silanol-terminated SiO2 (α-cristobalite, (101) face) with 4.9 single ≡Si–OH sites per nm², W atom (in F4W; bonded to 4 F, and to 2 O of the surface) of the adsorbed product of the step O-H* + O-WF5* → (O)2WF4* + HF (earlier: WF6 binds at O-H and loses F as HF), at a coverage of 0.61/nm²; r2SCAN ΔSCF on r2SCAN+rVV10 geometries (remark: not checked against measurements; the product may have lower forms; less sure for a transition metal in a compound); initial-state component of the W 4f7/2 binding energy shift with respect to W coordinated by 6 F atoms in gaseous WF6: -0.79 eV
Ge(100)-(2×1), with one SH and one H on each dimer, and every SH on the same side of the row, W atom (in F5W; bonded to 5 F, and to S of the surface) of the adsorbed product of the step S-H* + WF6 → S-WF5* + HF, coverage 0.78 per nm²; r2SCAN ΔSCF on r2SCAN+rVV10 geometries (remark: not checked against measurements; the product may have lower forms; less sure for a transition metal in a compound); initial-state component of the W 4f7/2 binding energy shift with respect to W coordinated by 6 F atoms in gaseous WF6: -1.53 eV